Compound & Space group & Case & Theory & Remark & E_surf [J m⁻²] \\
\hline
Co4H & Pm-3m & (111) surface, another cut & r2SCAN meta-GGA & - & 2.00 \\
Mn₃TeO₆(01-12) & #146 & - & r2SCAN+U & may be polar & 0.92 \\
TaMnFe₃Ge(11-22) & #186 & - & r2SCAN+rVV10 & - & 2.62 \\
MgAs₂O₆(11-22) & #162 & - & r2SCAN+rVV10 & - & 1.35 \\
La2BiS & P63/mmc & (10-10) surface & r2SCAN meta-GGA & - & 0.69 \\
NiAs-type CrSe(21-30) & #194 & - & r2SCAN+rVV10 & - & 0.79 \\
Ba₂RhO₅(102) & #62 & - & r2SCAN meta-GGA & - & 0.66 \\
Pb₃InSe₃Br(111) & #221 & - & r2SCAN+rVV10 & - & 0.27 \\
TiNb₂MoAs₄(101) & #6 & - & r2SCAN meta-GGA & - & 1.32 \\
W₂CoB₂(301) & #127 & no spin & r2SCAN meta-GGA & - & 3.40 \\
Zr3P6O17F8 & P21/m & (001) surface & r2SCAN+rVV10 & - & 0.09 \\
Ti4Mn3Fe & Im-3m & (100) surface & r2SCAN meta-GGA & - & 1.83 \\